DFT results

Compound, Space group, System, Functional, Result
orthorhombic HfNiSi₂(100), Pmn2₁, 3.8 Å film, PBEsol, density of electronic states g(E) within roughly 0.2 eV on either side of the Fermi level 0.416 states/eV per atom
TlAlPAs, P3m1, "(11-20) surface, 10.3 Å film", PBE+D3, ionization potential (IP) 4.98 eV